First-principles data

## gaseous NI, name: nitrogen monoiodide
ωB97X-D3(BJ) results
internuclear separation R(N–I): 1.954 Å